DFT results

| crystal | system | functional | lowest zone-center optical phonon frequency (HSE06, imaginary shown as negative) [cm⁻¹] | HSE06 hybrid-functional frequency of the top Gamma-point mode excluding the LO shift [cm⁻¹] | HSE06 frequency of the lowest cell-doubling zone-boundary mode (imaginary modes shown as negative) [cm⁻¹] | HSE06 imaginary soft-mode frequency (most negative value, 0 if none) [cm⁻¹] | phonon ω_max (HSE06) [cm⁻¹] | first moment of the normalized HSE06 phonon DOS [cm⁻¹] |
|---|---|---|---|---|---|---|---|---|
| sulvanite (Cu3VS4) | element: Cu | harmonic phonons in HSE06 (as a correction to r²SCAN's) | 88 | 463 | 45 | 0 | 476 | 233 |